First-principles data

Fe3Ir13 [Amm2] / DFT (r2SCAN) / shear modulus: 183 GPa / Young's modulus: 461 GPa / Poisson ratio: 0.26 / density: 19.9 g/cm³ / hydrostatic bulk modulus: 320 GPa / universal anisotropy index: 0.44
CaLa2F8 [C2/m] / DFT (r2SCAN) / mean Bader basin volume (Ca): 11.7 Å³ / mean Bader basin volume (La): 16.9 Å³ / mean Bader basin volume (F): 12.8 Å³